DFT results

We ran HSE06 ΔSCF on r2SCAN geometries on substitutional Mn in cubic diamond (C) (charge -1, atom: C with 3 C at 1.51 Å and 1 Mn at 1.74 Å, 1.7 Å from the defect) (remark: such values missed their lab check; one k-point can split like atoms by about 0.3 eV) and found that its C 1s core-level shift relative to the perfect crystal is -3.02 eV.

We ran PBEsol ΔSCF on r2SCAN+rVV10 geometries on a C atom (in C4H12N2Sb; bonded to 3 H and N; one of 4 alike) of the adsorbed product of the step O-H* + Sb(NMe2)3 → O-Sb(NMe2)2* + HNMe2 on low-cristobalite SiO2 (101) facet terminated by single silanols at 4.9/nm² (surface coverage 0.61 nm⁻²) (remark: not checked against measurements; the product may have lower forms; less sure, as electrons probably drifted into a level that the hole pulls down) and found that its core-level C 1s binding-energy shift (relative to C bonded to 3 H and N in gaseous Sb(NMe2)3) is 0.19 eV.

We ran HSE06 ΔSCF on r2SCAN+rVV10 geometries on a C atom (bonded to H, 2 C and Hf; one of 5 alike) of intact adsorbed HfCp(NMe2)3 on clean p(2×2)-reconstructed Si0.5Ge0.5(100) surface with asymmetric dimers (surface coverage 0.82 nm⁻²) (remark: not checked against measurements; one random arrangement of the alloy; partly dissociated, with a bond stretched by over 18%; at best metastable, as a reacted form is lower) and found that its carbon 1s core-electron binding energy shift (ΔCEBE) relative to C bonded to H, 2 C and Hf in tris(dimethylamino)cyclopentadienyl hafnium vapor is -0.15 eV.

When a C atom (bonded to 3 H and C; one of 2 alike) of intact adsorbed ZnEt2 on bare, unpassivated amorphous Al2O3 (surface coverage 0.90 nm⁻²) is calculated with PBEsol ΔSCF on r2SCAN+rVV10 geometries (remark: not checked against measurements; one small patch, and a learned potential made the glass; at best metastable, as a reacted form is lower; a bond of the surface opens), the C 1s binding energy shift vs. C bonded to 3 H and C in gas-phase DEZ is -0.70 eV.

We ran r2SCAN ΔSCF on r2SCAN+rVV10 geometries on a C atom (bonded to H, O and C, and to O of the surface) of intact adsorbed butanal on (-111)-oriented monoclinic ZrO2 after surface hydroxylation (4.5 × 10¹⁴ OH/cm² in bridging sites) (surface coverage 0.75 nm⁻²) (remark: not checked against measurements; a bond of the surface opens) and found that its core-level C 1s binding-energy shift (relative to C bonded to H, O and C in gaseous butanal) is -1.33 eV, its initial-state part of the C 1s shift (relative to C bonded to H, O and C in gaseous butanal) is 0.43 eV and its final-state (screening) part of the C 1s shift (relative to C bonded to H, O and C in gaseous butanal) is -1.76 eV.

We ran HSE06 ΔSCF on r2SCAN+rVV10 geometries on a C atom (bonded to 2 C and N) of intact adsorbed aniline on fluorinated monoclinic HfO2(001), with 7.6 bridging F per nm² (coverage 0.95 per nm²) (remark: not checked against measurements; one of several forms of this termination; the surface is metastable, as it has a lower form) and found that its C 1s core-level shift (CLS) referenced to C bonded to N and 2 C atoms in gas-phase PhNH2 is 0.05 eV.

We ran PBEsol ΔSCF on r2SCAN+rVV10 geometries on a C atom (bonded to 3 C and N; C-C 1.53 Å, C-N 1.56 Å) of intact adsorbed SiH2(NHtBu)2 on bare β-Si3N4(0001) (coverage 0.67 per nm²) (remark: not checked against measurements; the surface is metastable, as it has a lower form; partly dissociated, with a bond stretched by over 18%; at best metastable, as a reacted form is lower) and found that its core-level C 1s binding-energy shift (relative to C bonded to N and 3 C in gaseous SiH2(NHtBu)2) is 0.68 eV.

When a C atom (in C2H3O2; bonded to 3 H and C) of reacted acetic acid (split into C2H3O2 (on Sn) and H (on O)) on bare rutile SnO2(110) (coverage 0.78 per nm²) is calculated with PBEsol ΔSCF on r2SCAN+rVV10 geometries (remark: not checked against measurements; other products may be lower), the ΔBE(C 1s) vs. C bonded to 3 H and C in AcOH(g) is -0.24 eV.

When a C atom (bonded to 3 Si at 1.88 to 1.90 Å and 1 P at 1.89 Å; bonded to the added P; 1.3 Å into the 4H-SiC from the interface at the Si face (0001) of 4H-SiC) at a C dangling bond (backed by three C, a C on a Si site of the top layer) with P in place of the C (charge 0; 0.6 Å into the 4H-SiC from the interface at the Si face (0001) of 4H-SiC) in a stack of SiO2 on the polar faces of 4H-SiC (model 4) is calculated with PBEsol ΔSCF on HSE06 geometries (remark: atoms' shifts narrowly missed their lab check; one small model of the interface), the change in the same atom's C 1s binding energy on introducing the defect is -0.27 eV, the initial-state part of the defect-induced C 1s BE shift (same atom, with vs. without the defect) is -0.20 eV and the final-state (screening) contribution to the C 1s binding energy shift relative to the same atom in the defect-free structure is -0.07 eV.

When a defect pair of a Sc-for-Si substitution and a C-on-Si antisite in 4H-SiC (4H polytype, charge -1, on the Si site with 4 C at 1.88 to 1.89 Å, atom: C with 3 Si at 1.82 to 1.83 Å and 1 Sc at 2.12 Å, 2.1 Å from the defect) is calculated with HSE06 ΔSCF on r2SCAN geometries (remark: such values missed their lab check), the carbon 1s core-electron binding energy minus its value at the same site in the defect-free lattice is -1.44 eV and the ΔE_B(C 1s) relative to the perfect-crystal C site average is -1.47 eV.

When a C atom (bonded to H and 2 C, and to Cu of the surface; one of 3 alike) of intact adsorbed pyridine on clean (100) surface of copper (surface coverage 0.99 nm⁻²) is calculated with r2SCAN ΔSCF on r2SCAN+rVV10 geometries (remark: not checked against measurements), the core-level C 1s binding-energy shift (relative to C bonded to H and 2 C in gaseous pyridine, a mean over 3 such atoms, after adding the adsorbate-free surface's work function) is -1.92 eV, the initial-state part of the C 1s shift (relative to C bonded to H and 2 C in gaseous pyridine, a mean over 3 such atoms, after adding the adsorbate-free surface's work function) is 1.51 eV and the final-state (screening) part of the C 1s shift (relative to C bonded to H and 2 C in gaseous pyridine, a mean over 3 such atoms, after adding the adsorbate-free surface's work function) is -3.43 eV.

We ran r2SCAN ΔSCF on r2SCAN+rVV10 geometries on a C atom (bonded to H and 2 C) of intact adsorbed hexafluoroacetylacetone (enol) on bare AlN(10-10) (coverage 1.08 per nm²) (remark: not checked against measurements; at best metastable, as a reacted form is lower) and found that its C 1s CLS (ref. C bonded to H and 2 C in Hhfac gas) is -2.15 eV, its initial-state part of the C 1s shift (relative to C bonded to H and 2 C in gaseous Hhfac) is -0.63 eV and its final-state (screening) part of the C 1s shift (relative to C bonded to H and 2 C in gaseous Hhfac) is -1.52 eV.

We ran r2SCAN ΔSCF on r2SCAN+rVV10 geometries on a C atom (bonded to H and 2 C; one of 2 alike) of intact adsorbed thiophene on bare Ge(100) slab with p(2×2) dimer buckling (surface coverage 0.78 nm⁻²) (remark: not checked against measurements; less sure, as electrons probably drifted into a level that the hole pulls down) and found that its core-level C 1s binding-energy shift (relative to C bonded to H and 2 C in gaseous thiophene) is -1.47 eV and its final-state (screening) part of the C 1s shift (relative to C bonded to H and 2 C in gaseous thiophene) is -2.27 eV.

When a C atom (in a molecule with no bond to the surface; bonded to 3 H and Al; one of 2 alike) of intact adsorbed AlMe2(OiPr) on Ru(0001)-(1×1)-H with H in all fcc hollows (surface coverage 0.99 nm⁻²) is calculated with r2SCAN ΔSCF on r2SCAN+rVV10 geometries (remark: not checked against measurements; at best metastable, as a reacted form is lower), the C 1s CLS (reference: C bonded to 3 H and Al in gas-phase Al(CH3)2(OiPr), work function φ of the adsorbate-free surface added) is -1.65 eV, the initial-state part of the C 1s shift (relative to C bonded to 3 H and Al in gaseous AlMe2(OiPr), after adding the adsorbate-free surface's work function) is -0.04 eV and the final-state (screening) part of the C 1s shift (relative to C bonded to 3 H and Al in gaseous AlMe2(OiPr), after adding the adsorbate-free surface's work function) is -1.61 eV.

We ran PBEsol ΔSCF on r2SCAN+rVV10 geometries on a C atom (bonded to 3 H and O; one of 4 alike) of intact adsorbed Ti(OMe)4 on Si(100)-(2×1), with one OH and one H on each dimer, and every OH on the same side of the row (coverage 0.85 per nm²) (remark: not checked against measurements; the surface is metastable, as it has a lower form; at best metastable, as a reacted form is lower) and found that its core-level C 1s binding-energy shift (relative to C bonded to 3 H and O in gaseous Ti(OMe)4) is -0.88 eV.

We ran r2SCAN ΔSCF on r2SCAN+rVV10 geometries on a C atom (in C2H6N; bonded to 3 H and N; one of 2 alike) of the adsorbed product of the step SiH(NMe2)3 → SiH(NMe2)2* + NMe2* on bare wurtzite ZnO(10-10) (coverage 0.75 per nm²) (remark: not checked against measurements; the product may have lower forms) and found that its C 1s core-level shift relative to C bonded to 3 H and N in gas-phase SiH(NMe2)3 is -1.00 eV, its ΔBE_initial(C 1s) vs. C bonded to 3 H and N in SiH(NMe2)3(g) is 0.25 eV and its final-state contribution to the C 1s core-level shift vs. C bonded to 3 H and N in gas-phase SiH(NMe2)3 is -1.25 eV.

When a C atom (bonded to 3 H and Ga) of intact adsorbed GaMe3 on clean (100) facet of the cubic polymorph of TaN (distorted structure) (surface coverage 0.65 nm⁻²) is calculated with r2SCAN ΔSCF on r2SCAN+rVV10 geometries (remark: not checked against measurements; the thin slab distorts; the surface is metastable, as it has a lower form; the slab is probably too thin, so it may be 0.4 eV off), the ΔBE(C 1s) vs. C bonded to 3 H and Ga in GaMe3(g) (adsorbate-free surface work function added) is -1.72 eV, the initial-state part of the C 1s shift (relative to C bonded to 3 H and Ga in gaseous GaMe3, after adding the adsorbate-free surface's work function) is 0.43 eV and the final-state (screening) part of the C 1s shift (relative to C bonded to 3 H and Ga in gaseous GaMe3, after adding the adsorbate-free surface's work function) is -2.15 eV.

We ran HSE06 ΔSCF on r2SCAN+rVV10 geometries on a C atom (in C6H18N3Ti; bonded to 3 H and N; one of 6 alike) of the adsorbed product of the step Ti(NMe2)4 → Ti(NMe2)3* + NMe2* on clean GaAs(110) slab (surface coverage 0.74 nm⁻²) (remark: not checked against measurements; the product may have lower forms) and found that its ΔBE(C 1s) referenced to C with 3 H neighbors and one N neighbor in gaseous Ti(NMe2)4, 8-atom average is -0.02 eV.

When a C atom (in C5HF6O2; bonded to O and 2 C; one of 2 alike) of reacted hexafluoroacetylacetone (enol) (split into C5HF6O2 (on Ga) and H (on O)) on InGaZnO4 (amorphous, 6.9 surface OH per nm²) (surface coverage 0.86 nm⁻²) is calculated with PBEsol ΔSCF on r2SCAN+rVV10 geometries (remark: not checked against measurements; one small patch, and a learned potential made the glass; the surface is metastable, as it has a lower form; other products may be lower; less sure, as electrons probably drifted into a level that the hole pulls down), the core-level C 1s binding-energy shift (relative to C bonded to O and 2 C in gaseous Hhfac, a mean over 2 such atoms) is -1.94 eV.

When a C atom (in C11H13Hf; bonded to H, 2 C and Hf; one of 9 alike) of reacted HfCp2Me2 (split into C11H13Hf (on Mo) and CH3 (on Mo)) on clean (110) surface of molybdenum (surface coverage 0.89 nm⁻²) is calculated with r2SCAN ΔSCF on r2SCAN+rVV10 geometries (remark: not checked against measurements; other products may be lower), the core-level C 1s binding-energy shift (relative to C bonded to H, 2 C and Hf in gaseous HfCp2Me2, after adding the adsorbate-free surface's work function) is -0.73 eV.

When a C atom (bonded to 2 H and 2 C) of intact adsorbed Si(nPr)(OMe)3 on bare TiN(100) (coverage 0.56 per nm²) is calculated with PBEsol ΔSCF on r2SCAN+rVV10 geometries (remark: not checked against measurements; the hole is probably overscreened in this small cell), the core-level C 1s binding-energy shift (relative to C bonded to 2 H and 2 C in gaseous Si(nPr)(OMe)3, after adding the adsorbate-free surface's work function) is -1.75 eV.

We ran r2SCAN ΔSCF on r2SCAN+rVV10 geometries on a C atom (bonded to H and 2 C, and to Si of the surface) of intact adsorbed RuCp2 on bare, unpassivated (001) surface of the C54 polymorph of TiSi2 (surface coverage 0.64 nm⁻²) (remark: not checked against measurements; the thin slab distorts; the surface is metastable, as it has a lower form; partly dissociated, with a bond stretched by over 18%; a bond of the surface opens) and found that its E_B(C 1s) + Φ(adsorbate-free surface) − E_B(C 1s, C bonded to H, 2 C and Ru in RuCp2 gas) is -2.14 eV, its initial-state part of the C 1s shift (relative to C bonded to H, 2 C and Ru in gaseous RuCp2, after adding the adsorbate-free surface's work function) is 0.12 eV and its final-state (screening) part of the C 1s shift (relative to C bonded to H, 2 C and Ru in gaseous RuCp2, after adding the adsorbate-free surface's work function) is -2.26 eV.

We ran PBEsol ΔSCF on r2SCAN+rVV10 geometries on a C atom (in C3H9Si; bonded to 3 H and Si; one of 3 alike) of reacted SiMe3Cl (split into C3H9Si (on O) and Cl (on La)) on hexagonal La2O3 with a bare (0001) surface (surface coverage 0.83 nm⁻²) (remark: not checked against measurements; other products may be lower; a little less sure, as it converged slowly) and found that its C 1s binding energy shift relative to C bonded to 3 H and one Si in gas-phase SiMe3Cl is -1.23 eV.

When a C atom (in C2H6N; bonded to 3 H and N) of reacted SiMe2(NMe2)2 (split into C4H10NSi (on Ti), 2 × H (on Ti) and C2H6N (on Ti)) on clean (0001) surface of titanium (surface coverage 0.84 nm⁻²) is calculated with PBEsol ΔSCF on r2SCAN+rVV10 geometries (remark: not checked against measurements; other products may be lower), the work-function-corrected C 1s BE shift (adsorbate-free surface Φ added) relative to C bonded to 3 H and N in gas-phase Me2Si(NMe2)2 is -0.91 eV.

When a C atom (bonded to 3 H and Si) of intact adsorbed SiMeCl3 on Ir(111) surface with a 1/4 ML (2×2) oxygen overlayer in fcc hollow sites (surface coverage 0.98 nm⁻²) is calculated with RPBE ΔSCF on r2SCAN+rVV10 geometries (remark: not checked against measurements; at best metastable, as a reacted form is lower), the core-level C 1s binding-energy shift (relative to C bonded to 3 H and Si in gaseous SiMeCl3, after adding the adsorbate-free surface's work function) is -0.90 eV.